r2SCAN+rVV10 gives CmPSe4 (space group P-1) an energy above the hull (EAH) of 0.0 meV/atom, a cohesive energy of 4.01 eV atom⁻¹, a volumetric mass density of 5.97 g/cm3, a total magnetization of 0.00 μB per formula unit and a formation energy with SOC of -0.918 eV atom⁻¹.
r2SCAN+rVV10 predicts that C7H9NO6S (space group P-1) has a n(N 2p) per atom summed over filled states of 4.0, an occupied N 2p band centre relative to the VBM of -7.12 eV, a n(S 3p) per atom summed over filled states of 1.3 and an occupied S 3p band centre relative to the VBM of -6.30 eV.
r2SCAN+rVV10 gives TaRh2Te6 (space group C2/m) a volume of 25 A^3/atom.
DFT-r2SCAN predicts that Ba2Pd4Ge3As (space group P-4m2) has a closest Pd–Ge contact distance of 2.56 Å, a closest Pd–As contact distance of 2.60 Å and a closest Ba–Ge contact distance of 3.37 Å.
DFT-r2SCAN predicts that Sc2PdGa (space group P4/mmm) has a n(Ga 4p) per atom summed over filled states of 2.6 and a mean energy of the filled gallium 4p states measured from the Fermi level of -2.45 eV.
DFT-r2SCAN predicts that Ti4ZnSbN2 (space group P-6m2) has a volume-specific absorption cross-section σ_abs/V of a small sphere in H₂O (400–700 nm) of 17 μm²/μm³ and a volume-specific absorption cross-section σ_abs/V of a small sphere in H₂O (700–1350 nm) of 4.9 μm²/μm³.
r2SCAN shifted to the HSE06 gap predicts that FrAlH2 (space group Cmcm) has a zero-frequency electronic refractive index of 2.28, a high-frequency dielectric constant of 5.19, an index of refraction at 589 nm of 2.21, a long-wavelength Δn of 0.809, a refractive-index anisotropy at 589 nm of 0.582 and a photon energy hν at the 1 per micron onset of direct absorption of 1.40 eV.
r2SCAN+U predicts that ZnMn2O4 (space group I4_1/a) has a rate of change of the band gap with pressure of 1.9 meV/GPa, a calculated change in band gap per unit volumetric strain of -0.32 eV, a calculated direct-gap volume deformation potential aV of -0.20 eV, a d ln μ/d ln V of the magnetic moment μ of 0.22 and a bulk modulus (K) of 173 GPa. Experimentally, ZnMn2O4 (I41/amd) has a bulk modulus of 197 GPa.
r2SCAN+U gives MnGe2F6 (space group P2_1/c) a me* (9° from c*) of 1.0 m_0, a me*[010] of 1.6 m_0 and an electron effective mass along a direction 9° from [100] of 1.7 m_0.
DFT-r2SCAN gives Hf2AlSi (space group Amm2) an elastic stiffness C11 of 244 GPa, an elastic stiffness C12 of 117 GPa, an elastic stiffness C13 of 68.0 GPa, an elastic stiffness C22 of 173 GPa, an elastic stiffness C23 of 95.1 GPa and an elastic stiffness C33 of 289 GPa.
DFT-r2SCAN gives Zn6GaAl5 (space group Cmmm) an unscreened plasma energy of the conduction electrons of 10.96 eV, a lowest of the three principal unscreened plasma energies of 10.50 eV, an energy of the lowest plasmon mode of 14.28 eV, a plasmonic quality factor −ε1/ε2 at 633 nm of 0.61, a solar absorptance at zero transmittance of 12 % and a visible light transmission (VLT) through a 10 nm film of 8 %.
r2SCAN+rVV10 gives SrPdBi (space group Pnma) (remark: metallic, and in good metals electrons carry most of the heat) a ratio of bulk to shear moduli (K/G) of 2.14, a longitudinal sound velocity vL of 3.43 km/s, a shear-wave speed cs of 1.84 km/s, a mean acoustic wave velocity of 2.06 km/s, a characteristic Debye temperature Θ of 207 K and a κL,min of 0.45 W m-1 K-1.